When a neutral interstitial H atom in tetragonal CoFeTa4 in No. 97 (24-atom supercell) is calculated with r²SCAN, the density of states within about 0.4 eV of the Fermi level is 0.914 states/eV per atom.
We ran vdW-DF-cx on a neutral Y vacancy in hexagonal In4Ir2Y3 in No. 174 (27-atom supercell) and found that its density of states within about 0.4 eV of the Fermi level is 0.631 states/eV per atom.
We ran PBEsol on rhombohedral AlMg3Zn8 in No. 160 (remark: doubtful) and found that its density of states within about 0.4 eV of the Fermi level is 0.275 states/eV per atom.
We ran PBEsol on a neutral Si-on-Sn antisite (site 5 of 5) in Sn5Ge3Si4 in Pm (24-atom cell) and found that its density of states within about 0.4 eV of the Fermi level is 0.112 states/eV per atom.
We ran PBEsol on a substitutional Ga impurity at the B site (site 1 of 3) in orthorhombic B4Mo2NbV in No. 38 (sublattice concentration 1/12) and found that its density of states within about 0.4 eV of the Fermi level is 0.437 states/eV per atom.
We ran PBEsol on PtIn6 in P4/mmm and found that its density of states within about 0.4 eV of the Fermi level is 0.467 states/eV per atom.
When cubic Ba4Fe3O12Pb in No. 229 is calculated with PBEsol, the density of states within about 0.4 eV of the Fermi level is 0.252 states/eV per atom and the largest spin moment on one atom is 2.915 μB.
When tetragonal Sb4V5 in No. 87 is calculated with HSE12s, the density of states within about 0.4 eV of the Fermi level is 0.458 states/eV per atom.
We ran r²SCAN on a substitutional Hf impurity at the Ta site (8-fold site) in hexagonal Al3Ta4 in No. 191 (sublattice concentration 1/16) and found that its density of states within about 0.4 eV of the Fermi level is 0.679 states/eV per atom.
When monoclinic Ba3Ga2Pt7 in No. 12 is calculated with SOGGA, the density of states within about 0.4 eV of the Fermi level is 0.395 states/eV per atom.
When Zr4RhGe in I422 is calculated with AM05, the density of states within about 0.4 eV of the Fermi level is 1.028 states/eV per atom.
When a substitutional Rh impurity at the Nb site in L12 NbRu3 (sublattice concentration 1/8) is calculated with PBEsol, the density of states within about 0.4 eV of the Fermi level is 1.062 states/eV per atom.
We ran optB88-vdW on a substitutional Pt impurity at the Au site (next to 4 Al, 1 Au and 5 Mn) in tetragonal AlAu3Mn2 in No. 99 (sublattice concentration 1/12) and found that its density of states within about 0.4 eV of the Fermi level is 0.570 states/eV per atom, its spin polarisation near the Fermi level is -43.73 %, its net spin moment of the cell is 32.32 μB and its largest spin moment on one atom is 3.847 μB.
When the (100) surface of orthorhombic CaVO3 in Pnma (8.0 Å film) is calculated with PBEsol, the density of states within about 0.4 eV of the Fermi level is 0.409 states/eV per atom, the spin polarisation near the Fermi level is 39.91 % and the largest spin moment on one atom is 0.869 μB.
We ran HSE06 on orthorhombic GeNi3Se4 in No. 38 and found that its density of states within about 0.4 eV of the Fermi level is 0.553 states/eV per atom.
We ran vdW-DF-cx on monoclinic AlGaGeRh2 in No. 8 and found that its density of states within about 0.4 eV of the Fermi level is 0.457 states/eV per atom.